Computed values

gaseous HfCpF3, name: (cyclopentadienyl)trifluorohafnium / ωB97X-D3(BJ) / smallest hafnium–carbon internuclear separation (central atom to ligand): 2.494 Å / center-to-ligand d_max(Hf–C): 2.502 Å / Hf–F distance (center to ligand): 1.921 Å / smallest angle subtended at Hf by a Cp centroid and F: 113 deg / maximum Cp_cent–Hf–F angle: 114 deg / F–Hf–F angle: 105 deg
α-AlF3(01-12) with a single AlF3 ad-unit, ligand transfer F* + SiHCl(CH3)2 → H* + SiFCl(CH3)2, which hands H to the added Al atom (originally bonded to 5 F), 1.92 nm² surface cell / HSE06-D3(BJ)//r2SCAN+rVV10 (remark: r2SCAN+rVV10 missed its lab check on barriers; a lower path may exist; the barrier may be largely the molecule's release from another site) / activation energy from the adsorbed state: 1.95 eV / transition-state energy relative to the separated reactants: 0.92 eV / reverse barrier from the adsorbed products: 1.93 eV / overall barrier including desorption (largest rise from any state to a later one): 1.95 eV
isolated neutral H–Sb atom pair, ΔE = E_pair − ΣE_atom, lowest electronic state identified / scalar-relativistic LDA (remark: not checked against measurements) / V(r = 0.6 Å): 70.10 eV / V(r = 0.7 Å): 42.71 eV / V(r = 0.8 Å): 26.11 eV / V(r = 0.9 Å): 15.47 eV / V(r = 1 Å): 8.511 eV / V(r = 1.1 Å): 3.963 eV
B3 AlP, H substitutional on P (H_P), q = +2, H displaced from the lattice site after relaxation / r2SCAN / on-site spring constant k_min of hydrogen in the most compliant direction: 1.8 eV/Å² / intermediate principal value of the onsite force-constant tensor Φ_ii of the hydrogen atom: 2.1 eV/Å² / H self-force constant along the stiffest principal axis: 2.6 eV/Å²
monoclinic (P21/c) HfO2 with Ni on 6.25% of the cation sites and compensating vacancies on 3.12% of the O sites, stress-free, one quasi-random Hf30Ni2O62 cell / LDA (remark: not checked against measurements; the gap is narrow, which makes responses unsure) / orientationally averaged ε_∞: 5.23
amorphous oxide of In and Ga in the atomic ratio 3:1, O atom (bonded to 2 In and 1 Ga; 3.39 Å from the defect) at an O vacancy holding one H (charge +1; as H on metal; the missing O was bonded to 2 In and 1 Ga; nearest metals Ga at 1.8 Å, In at 2.6 Å, In at 2.6 Å, Ga at 2.9 Å and In at 3.6 Å) / r2SCAN (remark: such values missed their lab check; a learned potential made the glass) / ¹⁷O quadrupole coupling constant (C_Q): 4.56 MHz / electric-field-gradient (EFG) asymmetry η: 0.02
HfO2/SiO2 on Si0.75Ge0.25(001) strained to Si, added Sb atom (bonded to 1 O at 1.96 Å and 2 Ge at 2.63 Å; at the Si0.75Ge0.25/SiO2 interface at the channel's lower face) at a Si dangling bond (backed by two Ge and one O) with Sb in place of the Si (charge 0; at the Si0.75Ge0.25/SiO2 interface at the channel's lower face) in a stack / PBEsol ΔSCF on HSE06 geometries (remark: atoms' shifts narrowly missed their lab check; one small model of the interface; the alloy is an ordered stand-in) / solid-minus-gas difference in antimony 3d binding energy, taken from the top of the Si0.75Ge0.25 valence band for the solid and from the vacuum level for SbH3 gas: -6.73 eV
Mg substituting for one Si atom at a depth of 4.4 Å in Si-terminated C54 TiSi2(111), indices refer to a cell with a < b < c / rev-vdW-DF2 (remark: the clean surface is partly reconstructed) / Δz of Mg from the topmost clean-surface atoms (positive outward): -4.33 Å / Mg offset from the lattice site: 0.06 Å / Mg–Si nearest-neighbour distance: 2.54 Å / Mg–Ti nearest-neighbour distance: 2.66 Å / Bader net atomic charge Q(Mg): 1.43 e / maximum host-atom displacement Δr_max: 0.17 Å
Si–N bond-breaking reaction of Si(NHSiH3)2(OH)-NHSiH3 (a cluster representing silicon nitride) with F⁻ and NH4⁺ in water, 3 more waters included explicitly, 1 mol dm⁻³ etchant with its components already associated, proceeds associatively / ωB97M-V/SMD//B3LYP-D4 (remark: this method missed its lab check; the change with temperature is unreliable; a lower path may exist; ωB97M-V's Si-N barriers are far below those from measured etch rates) / ΔG‡(80 °C, largest rise from reactants or any earlier minimum): 90.1 kJ/mol / decadic logarithm of the Eyring–Polanyi rate per bond in s⁻¹ at 80 °C with the pre-formed etchant complex at 1 mol dm⁻³: -0.5
zinc-blende GaAs [No. 216], vacancy–B defect pair (V_Ga–B_Ga), charge -3, Cs symmetry, local vibrational mode: the 3rd highest of 3 / r2SCAN / harmonic vibrational frequency shift on substituting ¹⁰B for the defect's ¹¹B: 20.4 cm⁻¹
tausonite (SrTiO3), Al substitutional on Sr (Al_Sr), Δμ_i = 0 for all elements, relative to the elemental phases / rev-vdW-DF2 with HSE06 band edges (remark: not checked against measurements) / defect formation energy with E_F halfway between the VBM and CBM: 1.53 eV / q minimizing the formation energy E_f(q) at E_F = E_g/2 above the VBM: 1 e
reaction cyclo[CH2CH2CH2CH2CHCH]* → cyclo[CH2CH2CH2CHCHCH]* + H* on Al-terminated γ-TiAl(110) / RPBE//rev-vdW-DF2 (remark: the reactant is unbound in this method, so this means little) / reaction barrier measured from the adsorbed reactant: 1.46 eV
alpha-quartz SiO2 [P3221], S on O's site next to a vacancy of O, net spin 1 μB at charge -1 and 0 μB at charge -2, in a metastable form at charge -2 / HSE06 (remark: the same atoms are lower as another defect; one charge would lose its carrier to a band) / mass-weighted structural difference ΔQ = (Σ m_i ΔR_i²)^½ between charge states -1 and -2: 4.47 amu^½ Å / max. atomic displacement, -1/-2: 0.56 Å
gas-phase dissociative ionization e⁻ + Ru(dmbd)(CO)3 → Ru(CO)3 + dmbd⁺ + 2 e⁻, dmbd: 2,3-dimethylbutadiene / ωB97M-V//ωB97X-D3(BJ) (remark: not checked against measurements) / 0 K thermochemical limit for the reaction: 11.25 eV
gaseous CH2C / ωB97M-V//ωB97X-D3(BJ) (remark: not checked against measurements) / adiabatic ionisation energy: 11.21 eV
w-AlN, H–Mg defect pair (H_i–Mg_Al), energetically preferred configuration in each charge state / HSE06 (remark: the pair may not be bound; not checked against measurements) / relaxation volume for q = -2, E_F at the VBM: 9.4 Å3 / relaxation volume of the defect with charge -2, electron chemical potential at the CBM: -4.6 Å3 / strain derivative of the defect formation energy, dE_f/dε, for biaxial tension in the (001) plane, q = -2, E_F at the VBM: -367 meV/% / strain derivative of the defect formation energy for uniaxial stress along [100] (tensile strain positive), charge state -2, E_F at the VBM, minimum over defect orientations: -135 meV/% / maximum strain derivative of the defect formation energy over orientations, uniaxial tension along [100], charge state -2, Fermi level at the VBM: -128 meV/%
gas-phase reaction WCp2H2 + H2O → WCpH2(OH) + CpH / ωB97M(2)//PBE0-D3(BJ) (remark: not checked against measurements; the barrier from the reactants' complex may be much higher) / ΔH^‡ at 298 K for one step, referenced to isolated reactants: 180.4 kJ/mol
conversion of surface-bound Al(CH3)3Cl and RuCl(CO)3 into surface-bound Ru(CH3)Cl(CO)3 and Al(CH3)2Cl on Ru(0001) / harmonic transition-state theory on RPBE//rev-vdW-DF2 (remark: close to its periodic image, so may depend on the cell's size; the barrier may be far too high, as the path may not begin at the reactant's lowest pose; the path may not begin at the reactant's pose; only an estimate, as no saddle converged) / 300 °C reverse rate constant per site at unit coverages, log10(k/s⁻¹): 1.6
Cu [No. 225], decohesion at a (111) layer of zirconium atoms substituting for copper, Zr coverage 4.52 atoms nm⁻² or 1 per 4 primitive 1×1 cells of the plane, no net cell charge, cut through a 2.06 Å interlayer gap, Zr embedded in the bulk before separation / r2SCAN / q_Bader(Zr): 1.42 e / minimum Zr-Cu distance: 2.527 Å / length increase ΔL perpendicular to the sheet: 0.30 Å
ordered Ge0.25Si0.75 [No. 115], Co substitutional on Si (Co_Si), ordered alloy, Wyckoff position 1c coordinated by 4 Si atoms at 2.36 Å on average / HSE06 / r_min(Co–Si), charge state q = +1: 2.34 Å / off-centre displacement of the Co atom at charge +1: 0.06 Å / r_min(Co–Si), charge state q = 0: 2.31 Å / off-centre displacement of the Co atom at charge 0: 0.03 Å / r_min(Co–Si), charge state q = -1: 2.32 Å / off-centre displacement of the Co atom at charge -1: 0.02 Å
reaction Si2HCl5(g) + e⁻ → Si(SiCl3)Cl2(g) + H⁻(g), parent molecule: pentachlorodisilane / ωB97M-V//ωB97X-D3(BJ) (remark: not checked against measurements) / 0 K thermochemical limit for the reaction: 2.98 eV
gaseous SiF2(SMe), name: difluoro(methanethiolato)silicon / B2GP-PLYP-D3(BJ)//ωB97X-D3(BJ) (remark: not checked against measurements) / vertical ionization energy: 8.77 eV / adiabatic ionisation energy: 7.50 eV / EA_vert: 1.31 eV / electron affinity (adiabatic): 2.13 eV / anion VDE: 2.88 eV
the reaction Ir(EtCp)(cod)* + H* → Ir(cod)* + EtCpH* on Si-terminated IrSi(011) (axes b < a < c), EtCpH: 1-ethylcyclopentadiene, cod: 1,5-cyclooctadiene / optB88-vdW//rev-vdW-DF2 (remark: this method puts whole depositions too far uphill) / reaction energy with each species adsorbed separately: -2.26 eV
α-Al2O3 [No. 167], N interstitial (N_i), energetically preferred configuration in each charge state / HSE06 (remark: not checked against measurements) / acceptor ionization energy (0/-): 3.88 eV / pressure derivative of the (0/-1) level position above the valence-band maximum: -7 meV/GPa / pressure coefficient of E_C − ε(0/-1): 58 meV/GPa
amorphous AlOF, reaction Al* + 3 F* + HCl(g) → Al vacancy + AlF2Cl(g) + HF(g) at a top Al atom (originally bonded to 4 F and 2 O), in a rebuilt form of the surface, 1.39 nm² cell / rev-vdW-DF2//r2SCAN+rVV10 (remark: r2SCAN+rVV10 missed its lab check on which materials etch; one site of one small amorphous model) / net reaction energy per atom removed: 4.91 eV
the gas-phase dissociation SbH2(NEtMe)⁺ → SbH(NEtMe) + H⁺ / ωB97M-V//ωB97X-D3(BJ) (remark: not checked against measurements; the ion is at best metastable) / ΔE_diss(0 K): 8.60 eV
w-Al0.67Sc0.33N(0001) capacitor with SrO-terminated SrMoO3(001) electrodes under short-circuit boundary conditions, 8 cation planes thick, ordered alloy with zigzag chains of the rarer cation, cubic perovskite SrMoO3 strained to fit the film, abrupt single-domain model / PBEsol on r2SCAN+rVV10 geometries (remark: the same calculation in HSE06 missed its lab check; an electrode reconstructed; sensitive to spin; carriers spilled into the film in r2SCAN+rVV10, so barriers and fields reflect a pinned band edge, not the interface) / electron Schottky barrier height with polarization pointing away from the interface: 1.53 eV / electron barrier height for polarization directed toward the interface: -0.84 eV / hole barrier height for polarization directed away from the interface: 0.25 eV / depth of the valence-band maximum below the electrode Fermi level (P toward the interface): 2.62 eV
VSi2 [No. 180], F interstitial (F_i) / RPBE + defect scattering theory (remark: not checked against measurements; only the initial slope, as a whole at.% may add far less) / direction-averaged residual resistivity per atomic percent in the dilute limit: 48.3 μΩ cm per at.%
clean (110) surface of tungsten, O atom (in Cl2MoO; bonded to Mo, and to W of the surface) of the adsorbed product of the step MoO2Cl2 → MoOCl2* + O*, surface concentration Γ = 0.88 nm⁻² / RPBE ΔSCF on r2SCAN+rVV10 geometries (remark: its lab check passed, but had no case like this; the product may have lower forms) / binding energy E_b of the oxygen 1s level with respect to the Fermi energy after calibration to one experimental line: 530.06 eV
isolated neutral N–Au atom pair, lowest-lying state found, classical elastic scattering, repulsive part of the interaction, vs. relative kinetic energy / scalar-relativistic PBE0 (remark: not checked against measurements) / transport cross section at 100 eV: 2.83 Å² / transport cross section at 300 eV: 1.74 Å² / transport cross section at 1000 eV: 0.909 Å² / transport cross section at 3000 eV: 0.434 Å²
monoclinic ZrO2, O–O defect pair (O_i–O_i), charge +1, spin 1/2, about C1 symmetry, nucleus: Zr with 8 O at 2.10 to 2.28 Å, 2.22 Å from the atom with the most spin / PBEsol on HSE06 geometries (remark: the sign means little, as η is near 1) / quadrupolar coupling constant of ⁹¹Zr: -29.6 MHz
amorphous multicomponent oxide with In, Ga and Zn cations in a mole ratio of 5:1:6, In atom (bonded to 6 O; 2.64 Å from the defect) at interstitial H (charge +1; as a hydroxyl; nearest metals In at 2.6 Å, In at 2.6 Å, In at 2.7 Å, In at 2.8 Å and Zn at 3.5 Å) / r2SCAN (remark: not checked against measurements; a learned potential made the glass; includes a lasting rearrangement of the glass; without the cell's charged background, about 0.2 eV higher per unit of positive charge; with the core hole its sign may differ) / ΔE_B(In 1s, initial state) with respect to the pristine-film In average: -0.09 eV / ΔE_B(In 1s, initial state) with respect to the same site in the defect-free cell: 0.20 eV